Computed values

Crystal	Symmetry	Case	Functional	Mean distance to the nearest neighbour [Å]	Mean distance from the V site to its 16 nearest neighbours [Å]
Co2VSi2	I4/mmm	on the lattice of Co2ZrSi2	r²SCAN	2.354	2.961